DFT-PBEsol run on O diffusion along the coincidence interface of Ru(0001) with TiN(001), matched at 16:11 surface cells, rotated by 4.3°, TiN strained by 3.1% and -0.2% (remark: the same calculation in r2SCAN missed its lab check; an idealized interface) finished: energy of substitutional O relative to the lowest-energy O configuration there = 0.00 eV, interstitial oxygen energy relative to the most stable oxygen state there = 0.30 eV